| crystal | symmetry | theory | remark | result |
|---|---|---|---|---|
| orthorhombic RbTl4Br5 | Cmcm, no. 63 | rev-vdW-DF2 | the crystal is unstable | energy of decomposition with release of solid Br 1.68 eV per Br atom |
| tetragonal Cs2AgPdBr5 | P4/mmm, no. 123 | r²SCAN+rVV10 | - | energy of decomposition with release of solid Br 0.73 eV per Br atom; relative mass loss Δm/m0 for the first Br removal step 25.4 % |
| monoclinic CuTe2Br | P21/c, no. 14 | r²SCAN+D4 | - | energy of decomposition with release of solid Br 0.83 eV per Br atom; relative mass loss Δm/m0 for the first Br removal step 20.0 % |
| orthorhombic CsCdBr3 (caesium cadmium bromide) | Imma, no. 74 | r²SCAN+rVV10 | the crystal is unstable | energy of decomposition with release of solid Br 1.64 eV per Br atom |
| monoclinic CaY2Br6 | C2/m, no. 12 | rev-vdW-DF2 | the crystal is unstable | energy of decomposition with release of solid Br 1.81 eV per Br atom |